Computed values

With PBEsol, we obtain for the (110) facet of Heusler InPd2Ti (4.5 Å slab) a density of states within about 0.2 eV of the Fermi level of 1.106 states/eV per atom.